{"formula": "rutile MgF₂", "sg": "P4₂/mnm", "case": "P-on-F substitution", "xc": "r2SCAN with HSE06 band edges", "remark": "an unsure finite-size correction; such peaks were too low in GaN", "PL peak position for radiative electron capture by the +2 charge state [eV]": 1.75}
{"formula": "rutile SnO2", "sg": "P42/mnm", "case": "Rh on Sn's site", "xc": "r2SCAN with HSE06 band edges", "remark": "such peaks were too low in GaN", "PL peak position for radiative electron capture by the +1 charge state [eV]": 0.88}